{"formula": "Bi7Sb", "sg": "R3m", "case": "-1% uniaxial strain along [0001]", "xc": "r2SCAN", "strain energy [meV atom⁻¹]": 0.278, "uniaxial tensile stress (negative in compression) [GPa]": -0.231}